- a-SiO2 with an OH site density of 4.1 sites/nm², reaction [C2H2N3]* + Mo(CO)6 → [C2H2N3]Mo(CO)5* + CO at a full inhibitor layer of 1,2,4-triazole (bound by triazole + OH* → C2H2N3* + H2O; 3.4 per nm²), 1.45 nm² periodic slab model: rev-vdW-DF2//r2SCAN+rVV10 (remark: not checked against measurements; an unconfirmed saddle; one patch of a glass that a learned potential made; the slab has a lower form) transition-state energy referenced to the reactants at infinite separation 0.88 eV, reaction barrier from the adsorbed state 1.38 eV
- bare Ru(0001), reaction [C2H3O2]* + Hf(OtBu)4 → OtBu* + [C2H3O2]Hf(OtBu)3* (Hf(OtBu)4 = tetrakis(tert-butoxo)hafnium) at a full inhibitor layer of acetic acid (bound by AcOH → C2H3O2* + ½ H2; 7.6 per nm²), 1.57 nm² cell: rev-vdW-DF2//r2SCAN+rVV10 (remark: not checked against measurements; a surface atom is drawn up, over an unknown barrier; from a constrained structure, not a true saddle; its electronic state is in doubt) transition-state energy referenced to the reactants at infinite separation 6.61 eV, reaction barrier from the adsorbed state 7.23 eV
- a-Si3N4 with 4.3 NH2/nm² and 4.3 NH/nm², reaction Mo(CO)6 → MoC6O6(NH2)* (in which the surface's Si-N bond parts, with what it took from the surface in brackets) at a full inhibitor layer of hexafluoroacetylacetone (enol) (bound by Hhfac + NH2* → C5HO2F6* + NH3; 1.7 per nm²), less one molecule per cell,, 1.16 nm² periodic slab model: rev-vdW-DF2//r2SCAN+rVV10 (remark: not checked against measurements; its edge-sharing tetrahedra may be unusually reactive; one patch of a glass that a learned potential made; the slab has a lower form) transition-state energy referenced to the reactants at infinite separation 0.78 eV, reaction barrier from the adsorbed state 1.34 eV, shift of the transition-state energy by the inhibitor, inhibited less uninhibited surface, each at its best site -0.26 eV, reaction energy with the products still adsorbed, referenced to the separated reactants -0.40 eV
- a-Al2O3 with an OH site density of 7.2 sites/nm², reaction [C6H6N]* + W(CO)6 → [C6H6N]W(CO)5* + CO at a full inhibitor layer of aniline (bound by aniline + OH* → C6H6N* + H2O; 4.5 per nm²), less one molecule per cell,, 1.11 nm² periodic slab model: HSE06-D3(BJ)//r2SCAN+rVV10 (remark: not checked against measurements; one patch of a glass that a learned potential made; the slab has a lower form) transition-state energy referenced to the reactants at infinite separation 1.39 eV, reaction barrier from the adsorbed state 1.99 eV, reaction energy with the products still adsorbed, referenced to the separated reactants 0.53 eV, reaction energy between isolated reactants and isolated products 0.54 eV
- clean (110) facet of W, reaction Hf(NMe2)4 → C8H23HfN4* + H* (by C-H scission; Hf(NMe2)4 = tetrakis(dimethylamido)hafnium) at a full inhibitor layer of butanoic acid (bound by nPrCOOH → C4H7O* + O* + ½ H2; 4.0 per nm²), less one molecule per cell,, 1.48 nm² periodic slab model: r2SCAN+rVV10 (remark: not checked against measurements) transition-state energy referenced to the reactants at infinite separation -0.81 eV, reaction barrier from the adsorbed state 0.43 eV, shift of the transition-state energy by the inhibitor, inhibited less uninhibited surface, each at its best site 2.81 eV, reaction energy with the products still adsorbed, referenced to the separated reactants -1.73 eV